[DFT (r2SCAN)] rocksalt lithium chloride (Fm-3m), (001) biaxial strain, ε = +2%: m_e* = 0.47 m0
[CHGNet 0.3.0 (machine-learned potential)] ordered CuScS1.5Se0.5 (C2), uniaxial ε_[100] = -3%, ε_⊥ = 0: E(ε) − E(0) = 1.210 meV per atom, tension-positive uniaxial stress = -1.078 GPa
[DFT (LDA)] MoSe2, sheet, +1.5% biaxial strain in its plane: computed bandgap energy = 1.29 eV
[DFT (PBEsol)] SrTiO3 (P4mm), +1.6% biaxial strain in the (001) plane, other dimensions held: average nearest-neighbor distance = 2.088 Å, shortest Sr nearest-neighbour distance = 2.729 Å, largest Sr–ligand distance in the first coordination shell = 2.824 Å
[DFT (LDA)] SbTaC2 (P63mc): V/N = 17.4 Å³ per atom
[DFT (r2SCAN)] Zr3MoC4 (C2/m): V/N = 12.2 Å³ per atom
[DFT (LDA)] NbZrTaO6 (P3m1) (remark: doubtful: it includes the strain energy of another functional's geometry): ΔE_f = -3.09 eV per atom
[DFT (LDA)] NiPt (R-3m): net magnetic moment μ = 0.46 μ_B/atom; vs expt.: NiPt (disordered, Fm-3m): saturation moment per atom = 0.25 μB (disordered, vibrating sample magnetometer)
[DFT (r2SCAN)] ordered CdSe0.375Te0.625 (Pm), uniaxial ε_[010] = -3.6%, ε_⊥ = 0: average nearest-neighbor distance = 2.696 Å, shortest Te nearest-neighbour distance = 2.768 Å, largest Te–ligand distance in the first coordination shell = 2.818 Å
[DFT (r2SCAN)] GaAlNP (Pmm2) (remark: doubtful): density of states within about 0.2 eV of the Fermi energy = 0.017 states/eV per atom
[PET-OMat-S (machine-learned potential)] FeGeSi (Cmmm), -1% biaxial strain in the (001) plane: V/N = 13.3 Å³ per atom
[rev-vdW-DF2] CdGe2I6 (P-3m1), +1.5% [11-20]/[1-100] shear strain (remark: doubtful): m_e* = 0.63 m0
[DFT (PBE)] ordered Zr0.75Ti0.25S2 (Amm2): V/N = 20.2 Å³ per atom
[DFT (r2SCAN)] ordered Ge0.2Si0.8 (R3m): computed bandgap energy = 0.73 eV; vs expt.: Ge0.2Si0.8 (alloy, amorphous): optical gap = 1.62 eV (film, hydrogenated (a-Si1-xGex:H), glow discharge)
[DFT (PBEsol)] germanium nitride (I-43d): G_VRH = 99.97 GPa, isotropic Young's modulus in the Voigt–Reuss–Hill (VRH) scheme = 254.8 GPa, C11 = 261.1 GPa, C12 = 152.0 GPa, C44 = 149.8 GPa; vs expt.: Ge3N4 (γ, spinel, Fd-3m): shear modulus = 141 GPa (nanoindentation)
[DFT (PBE)] HfTiSe6, sheet, on the lattice of HfTiS6 (remark: doubtful): electron work function = 5.06 eV
[LAK] ordered Mg0.5Zn0.5Te (P3m1): V/N = 32.5 Å³ per atom
[DFT (r2SCAN)] Sn3S2Se (P-3m1), on the lattice of Pb3S2Se: G_VRH = 27.64 GPa, isotropic Young's modulus in the Voigt–Reuss–Hill (VRH) scheme = 67.20 GPa, C11 = 73.86 GPa, C12 = 19.63 GPa, C13 = 24.98 GPa, C33 = 67.39 GPa
[PBE+D3(BJ)] Sb2SSeTe (R3m): cell parameter a = 4.058 Å, c = 28.21 Å, mass density = 5.971 g/cm^3, average nearest-neighbor distance = 2.856 Å, shortest S nearest-neighbour distance = 2.712 Å, largest S–ligand distance in the first coordination shell = 2.712 Å
[MACE-MPA-0 (machine-learned potential)] CuIO3 (P63) (remark: doubtful: it relaxed to a cell whose proportions differ from the given one's by over 8%): ΔE_f = -0.51 eV per atom
[DFT (PBE)] ordered Mg0.2Cd0.4Zn0.4O (C2/m), -0.75% axial strain in the [100] direction: V/N = 11.5 Å³ per atom
[DFT (LDA)] zinc diselenide (P-3m1): computed bandgap energy = 0.00 eV
[CHGNet 0.3.0+D3(BJ) (machine-learned potential)] ordered W0.5Mo0.5S2 (P-3m1), (0001) biaxial strain, ε = -2%: E(ε) − E(0) = 10.33 meV per atom, average in-plane stress (tensile positive) = -4.786 GPa
[LAK] MnP-type FeP (Pnma): net magnetic moment μ = 0.00 μ_B/atom